DFT results

compound	symmetry	method	result
La3Ni8Sn	R3m, #160	r2SCAN	electrons per atom (filled shells, La 5d) 2.7; band centre from the Fermi level (filled shells, La 5d) -2.90 eV; electrons per atom (filled shells, La 4f) 0.3; band centre from the Fermi level (filled shells, La 4f) -1.85 eV; electrons per atom (filled shells, Ni 3d) 8.8; band centre from the Fermi level (filled shells, Ni 3d) -1.84 eV
Fe2TiIn	P4/mmm, #123	r2SCAN	electrons per atom (filled shells, Fe 3d) 6.7; band centre from the Fermi level (filled shells, Fe 3d) -2.68 eV; electrons per atom (filled shells, Ti 3d) 2.9; band centre from the Fermi level (filled shells, Ti 3d) -1.89 eV; electrons per atom (filled shells, In 5s) 1.2; band centre from the Fermi level (filled shells, In 5s) -6.66 eV
Y2Ru3	Cmce, #64	r2SCAN	electrons per atom (filled shells, Y 4d) 1.9; band centre from the Fermi level (filled shells, Y 4d) -2.20 eV; electrons per atom (filled shells, Ru 4d) 7.3; band centre from the Fermi level (filled shells, Ru 4d) -2.58 eV
YFeC	Imma, #74	r2SCAN	electrons per atom (filled shells, Y 4d) 2.1; band centre from the Fermi level (filled shells, Y 4d) -2.36 eV; electrons per atom (filled shells, Fe 3d) 6.6; band centre from the Fermi level (filled shells, Fe 3d) -2.84 eV; electrons per atom (filled shells, C 2p) 3.4; band centre from the Fermi level (filled shells, C 2p) -3.98 eV
Rb3U2NpO9	P-3m1, #164	r2SCAN+U	electrons per atom (filled shells, Np 6d) 1.6; band centre from the valence band top (filled shells, Np 6d) -3.65 eV; electrons per atom (filled shells, Np 5f) 3.6; band centre from the valence band top (filled shells, Np 5f) -1.66 eV; electrons per atom (filled shells, O 2p) 4.7; band centre from the valence band top (filled shells, O 2p) -2.69 eV
PtIrS4	C2/m, #12	r2SCAN+rVV10	electrons per atom (filled shells, Pt 5d) 8.2; band centre from the Fermi level (filled shells, Pt 5d) -4.23 eV; electrons per atom (filled shells, Ir 5d) 7.5; band centre from the Fermi level (filled shells, Ir 5d) -2.93 eV; electrons per atom (filled shells, S 3p) 4.3; band centre from the Fermi level (filled shells, S 3p) -3.87 eV
Pt2CdSi	Pmmn, #59	r2SCAN	electrons per atom (filled shells, Pt 5d) 9.1; band centre from the Fermi level (filled shells, Pt 5d) -4.08 eV; electrons per atom (filled shells, Cd 4d) 10; band centre from the Fermi level (filled shells, Cd 4d) -9.00 eV; electrons per atom (filled shells, Si 3p) 2.7; band centre from the Fermi level (filled shells, Si 3p) -5.11 eV
C8H12Ag2FeN4O2S2	P21/c, #14	r2SCAN+rVV10	electrons per atom (filled shells, S 3p) 2.7; band centre from the valence band top (filled shells, S 3p) -5.86 eV
Sc2IrSi2	C2/m	r2SCAN	electrons per atom (filled shells, Sc 3d) 1.9; band centre from the Fermi level (filled shells, Sc 3d) -2.17 eV; electrons per atom (filled shells, Ir 5d) 8.1; band centre from the Fermi level (filled shells, Ir 5d) -3.65 eV; electrons per atom (filled shells, Si 3p) 3.1; band centre from the Fermi level (filled shells, Si 3p) -3.66 eV
Zr4PdGe	P4/mcc	r2SCAN	electrons per atom (filled shells, Zr 4d) 3.0; band centre from the Fermi level (filled shells, Zr 4d) -1.55 eV; electrons per atom (filled shells, Pd 4d) 9.2; band centre from the Fermi level (filled shells, Pd 4d) -4.01 eV; electrons per atom (filled shells, Ge 4s) 1.3; band centre from the Fermi level (filled shells, Ge 4s) -9.00 eV
AuAsTe4	C2/m	r2SCAN+rVV10	electrons per atom (filled shells, Au 5d) 9.5; band centre from the Fermi level (filled shells, Au 5d) -4.94 eV; electrons per atom (filled shells, As 4s) 1.9; band centre from the Fermi level (filled shells, As 4s) -10.89 eV; electrons per atom (filled shells, As 4p) 3.2; band centre from the Fermi level (filled shells, As 4p) -3.96 eV
Mg8Sn	I4/mmm, #139	r2SCAN	electrons per atom (filled shells, Sn 5s) 1.8; band centre from the Fermi level (filled shells, Sn 5s) -7.61 eV; electrons per atom (filled shells, Sn 5p) 4.2; band centre from the Fermi level (filled shells, Sn 5p) -2.90 eV
W9CoAl3C3	P63/mmc, #194	r2SCAN	electrons per atom (filled shells, C 2p) 3.3; band centre from the Fermi level (filled shells, C 2p) -5.86 eV
KBi(SO4)Cl2	P212121	r2SCAN	electrons per atom (filled shells, S 3p) 1.2; band centre from the valence band top (filled shells, S 3p) -6.03 eV; electrons per atom (filled shells, Cl 3p) 5.5; band centre from the valence band top (filled shells, Cl 3p) -0.96 eV; electrons per atom (filled shells, O 2p) 4.9; band centre from the valence band top (filled shells, O 2p) -2.78 eV
L12 Pd3Au	Pm-3m	r2SCAN	electrons per atom (filled shells, Pd 4d) 9.3; band centre from the Fermi level (filled shells, Pd 4d) -2.25 eV; electrons per atom (filled shells, Au 5d) 9.7; band centre from the Fermi level (filled shells, Au 5d) -3.91 eV
Li4TlSbO6	C2	r2SCAN	electrons per atom (filled shells, Tl 6s) 0.8; band centre from the valence band top (filled shells, Tl 6s) -5.36 eV; electrons per atom (filled shells, Tl 6p) 0.8; band centre from the valence band top (filled shells, Tl 6p) -2.92 eV; electrons per atom (filled shells, Sb 5s) 0.7; band centre from the valence band top (filled shells, Sb 5s) -7.17 eV
ScTi2AuN	P4/mmm	r2SCAN	electrons per atom (filled shells, Sc 3d) 1.8; band centre from the Fermi level (filled shells, Sc 3d) -2.50 eV; electrons per atom (filled shells, Ti 3d) 2.8; band centre from the Fermi level (filled shells, Ti 3d) -2.04 eV; electrons per atom (filled shells, Au 5d) 9.5; band centre from the Fermi level (filled shells, Au 5d) -5.06 eV
Cu6AuZn12	R-3, #148	r2SCAN	electrons per atom (filled shells, Cu 3d) 9.8; band centre from the Fermi level (filled shells, Cu 3d) -3.49 eV; electrons per atom (filled shells, Au 5d) 9.8; band centre from the Fermi level (filled shells, Au 5d) -5.72 eV; electrons per atom (filled shells, Zn 3d) 10; band centre from the Fermi level (filled shells, Zn 3d) -7.98 eV
Zr3NiRhIrAl3	P-6, #174	r2SCAN	electrons per atom (filled shells, Ir 5d) 8.0; band centre from the Fermi level (filled shells, Ir 5d) -3.33 eV; electrons per atom (filled shells, Al 3p) 2.3; band centre from the Fermi level (filled shells, Al 3p) -3.04 eV
Ba3AcIr2O9	P63/mmc, #194	r2SCAN	electrons per atom (filled shells, Ba 5p) 5.9; band centre from the Fermi level (filled shells, Ba 5p) -12.40 eV; electrons per atom (filled shells, Ac 6d) 1.3; band centre from the Fermi level (filled shells, Ac 6d) -3.40 eV; electrons per atom (filled shells, Ac 5f) 0.6; band centre from the Fermi level (filled shells, Ac 5f) -2.79 eV
TaNb3Ni2	Fmm2, #42	r2SCAN	electrons per atom (filled shells, Ta 5d) 4.0; band centre from the Fermi level (filled shells, Ta 5d) -2.16 eV; electrons per atom (filled shells, Nb 4d) 4.3; band centre from the Fermi level (filled shells, Nb 4d) -2.13 eV; electrons per atom (filled shells, Ni 3d) 8.7; band centre from the Fermi level (filled shells, Ni 3d) -2.77 eV
NaNS2O4F2	P21/c, #14	r2SCAN	electrons per atom (filled shells, N 2p) 4.2; band centre from the valence band top (filled shells, N 2p) -2.75 eV; electrons per atom (filled shells, S 3p) 1.4; band centre from the valence band top (filled shells, S 3p) -6.70 eV; electrons per atom (filled shells, O 2p) 4.8; band centre from the valence band top (filled shells, O 2p) -2.67 eV
Sr2GaGe	P21/m, #11	r2SCAN	electrons per atom (filled shells, Ga 4s) 1.4; band centre from the Fermi level (filled shells, Ga 4s) -5.66 eV; electrons per atom (filled shells, Ga 4p) 2.8; band centre from the Fermi level (filled shells, Ga 4p) -1.40 eV; electrons per atom (filled shells, Ge 4s) 1.5; band centre from the Fermi level (filled shells, Ge 4s) -7.92 eV
Cd4MnTe5	I-4	r2SCAN+rVV10	electrons per atom (filled shells, Te 5p) 5.1; band centre from the valence band top (filled shells, Te 5p) -2.03 eV
La3Ga4Ge	I4/mcm	r2SCAN	electrons per atom (filled shells, Ga 4p) 2.1; band centre from the Fermi level (filled shells, Ga 4p) -2.19 eV; electrons per atom (filled shells, Ge 4s) 1.4; band centre from the Fermi level (filled shells, Ge 4s) -7.49 eV; electrons per atom (filled shells, Ge 4p) 2.8; band centre from the Fermi level (filled shells, Ge 4p) -1.30 eV
Bi3AlO6	Cmc21, #36	r2SCAN	electrons per atom (filled shells, Bi 6s) 1.8; band centre from the valence band top (filled shells, Bi 6s) -8.10 eV; electrons per atom (filled shells, Bi 6p) 1.3; band centre from the valence band top (filled shells, Bi 6p) -3.69 eV; electrons per atom (filled shells, Al 3p) 0.7; band centre from the valence band top (filled shells, Al 3p) -3.64 eV
Ba4Sb2SiSe11	Cmc21	r2SCAN+rVV10	electrons per atom (filled shells, Ba 5p) 6.0; band centre from the valence band top (filled shells, Ba 5p) -12.95 eV; electrons per atom (filled shells, Sb 5s) 1.8; band centre from the valence band top (filled shells, Sb 5s) -8.62 eV; electrons per atom (filled shells, Sb 5p) 2.6; electrons per atom (filled shells, Si 3p) 2.4
GdBO3 (gadolinium borate)	C2/c, #15	r2SCAN	electrons per atom (filled shells, Gd 5d) 1.1; band centre from the valence band top (filled shells, Gd 5d) -2.67 eV; electrons per atom (filled shells, Gd 4f) 7.1; band centre from the valence band top (filled shells, Gd 4f) -2.13 eV; electrons per atom (filled shells, B 2p) 1.0; band centre from the valence band top (filled shells, B 2p) -5.10 eV
Ta3Te4Se2	P3m1, #156	r2SCAN+rVV10	electrons per atom (filled shells, Se 4p) 4.4; band centre from the Fermi level (filled shells, Se 4p) -3.25 eV
Zr6C2NSe3	C2/m, #12	r2SCAN	electrons per atom (filled shells, Se 4p) 4.6; band centre from the Fermi level (filled shells, Se 4p) -4.79 eV
Sr2Au3In4Bi	P-4m2, #115	r2SCAN	electrons per atom (filled shells, Au 5d) 9.7; band centre from the Fermi level (filled shells, Au 5d) -4.76 eV; electrons per atom (filled shells, In 5s) 1.4; band centre from the Fermi level (filled shells, In 5s) -5.52 eV; electrons per atom (filled shells, In 5p) 2.4; band centre from the Fermi level (filled shells, In 5p) -2.82 eV
La3PtAg	C2/m	r2SCAN	electrons per atom (filled shells, Ag 4d) 9.7; band centre from the Fermi level (filled shells, Ag 4d) -5.26 eV